Calculated properties

When the recoil ejection of ZnCl from the surface of initially bare amorphous InGaZnO4, then modified (O replaced by 2 Cl: 0.9 per nm²) (kick along the outward normal to the group ZnCl as a whole with ligands that it shared with its neighbours, which has 2 Zn-O, 1 Zn-Cl and 1 Cl-Zn bonds to the surface and whose Zn lies 1.37 Å below the highest atom, 1.16 nm² cell at 0 K, one trajectory after a recoil of 12.04 eV) is calculated with r²SCAN molecular dynamics (remark: a learned potential made the glass), the vertical displacement of ZnCl at 92.63 fs is 3.52 Å, the vertical displacement of ZnCl at 113.88 fs is 4.03 Å, the vertical displacement of ZnCl at 138.23 fs is 4.52 Å and the vertical displacement of ZnCl at 167.68 fs is 5.04 Å.